crystal & symmetry & theory & lowest optical phonon at the zone centre (negative if imaginary) [cm⁻¹] \\
\hline
ZrZnP & P-62m & SevenNet-l3i5 (machine-learned potential) & 61.52 \\